compound, symmetry, system, measured, theory, remark, result
orthorhombic La3GaOS5, "Pnma, No. 62", -, -, HSE06, -, electronic part of the relative permittivity (ε_el) 6.06; RI 2.46; Δn 0.033; reflectivity below the band gap 0.178; electronic polarisability 33.0 Å³ per formula unit
triclinic C10H20CaN2O8S2, "P-1, No. 2", -, -, r2SCAN+rVV10, -, gravimetric heat capacity at constant volume (298 K) 1.04 J/(g K)
tetragonal CaAgInF6, "P4_2nm, No. 102", -, -, r2SCAN, -, Fröhlich polaron constant α of conduction electrons 3.96; electron polaron binding energy E_p 172 meV; polaron mass for electrons 1.4 m_0; averaged LO-phonon energy E_LO 41 meV
tetragonal YAuAl3, "I4mm, No. 107", -, -, r2SCAN, -, critical temperature for superconductivity with Coulomb parameter μ* = 0.10 0.00 K; critical temperature for superconductivity with Coulomb parameter μ* = 0.16 0.00 K
orthorhombic La2Al2GeS8, "Cmc2_1, No. 36", -, -, r2SCAN, signs depend on the cell's orientation, piezoelectric charge constant (d15) 0.9 pC/N; piezoelectric charge constant (d24) 10.9 pC/N; piezoelectric charge constant (d31) -2.9 pC/N; piezoelectric charge constant (d32) -1.6 pC/N; piezoelectric charge constant (d33) 13.4 pC/N
AgMgF3, R-3c, holes, -, HSE06 + SOC, "The holes are so heavy that they may hop rather than move in bands, which the calculation assumes", "S (300 K, doping 1e+18 cm⁻³) 867 μV K⁻¹; S (300 K, doping 1e+19 cm⁻³) 669 μV K⁻¹; S (300 K, doping 1e+20 cm⁻³) 470 μV K⁻¹; S (300 K, doping 1e+21 cm⁻³) 273 μV K⁻¹"
orthorhombic ScGaTe3, "Pnma, No. 62", -, -, r2SCAN and r2SCAN+rVV10, -, static dielectric constant 13.5
chalcopyrite copper indium telluride, -, mobile holes (h⁺), -, HSE06 + SOC, -, "S (900 K, doping 1e+18 cm⁻³) 544 μV K⁻¹; S (900 K, doping 1e+19 cm⁻³) 393 μV K⁻¹; S (900 K, doping 1e+20 cm⁻³) 208 μV K⁻¹; S (900 K, doping 1e+21 cm⁻³) 82 μV K⁻¹"
Sc2C, P-3m1, at 300 K, -, r2SCAN, "metallic, and in good metals electrons carry most of the heat; the lattice part leaves out scattering by electrons, so may be too high", a-axis lattice thermal conductivity 36 W m-1 K-1; phonon thermal conductivity along b 36 W m-1 K-1; c-axis lattice thermal conductivity 12 W m-1 K-1
tetragonal MgGa2SiN4, "I-42m, No. 121", -, -, r2SCAN, -, maximum phonon frequency 923 cm^-1; maximum longitudinal phonon frequency at the Gamma point 923 cm^-1; average phonon frequency 477 cm^-1; θ_D (from mean phonon frequency) 914 K; maximum phonon gap 88 cm^-1; ZPE 88.6 meV/atom
orthorhombic CdGeAsP, "I2_12_12_1, No. 24", temperature: 300 K, -, r2SCAN, -, median free path ℓ of the phonons that carry heat 250 nm; v_median of heat-carrying phonons 2.3 km s⁻¹; thermal-conductivity-weighted median phonon lifetime 85 ps
Li2S, Pnma, -, -, r2SCAN, -, frequency of the highest polar LO mode 499 cm^-1
orthorhombic BaErAgSe3, "Cmcm, No. 63", temperature: 300 K, -, r2SCAN+rVV10, -, phonon frequency below which 50% of the heat is carried for a grain size of 100 nm 43 cm^-1; phonon frequency below which 90% of the heat is carried for a grain size of 100 nm 102 cm^-1
beta-bismuth triborate, -, -, "BiB3O6 (α, C2): static permittivity = 13.8 (single crystal, 298 K, eps33 component, constant stress, impedance method)", r2SCAN, -, static dielectric constant 15.4
ZrAl3-type Pd3In, "I4/mmm, No. 139", -, -, r2SCAN, -, mean Pd on-site force constant 118 N/m; mean In on-site force constant 117 N/m
orthorhombic lithium metagermanate (Li2GeO3), "Cmc2_1, No. 36", mobile holes (h⁺), -, r2SCAN + SOC, -, (PF/τ)_max (300 K) 24 ×10¹⁰ W/(m K² s); (PF/τ)_max (600 K) 32 ×10¹⁰ W/(m K² s); (PF/τ)_max (900 K) 30 ×10¹⁰ W/(m K² s)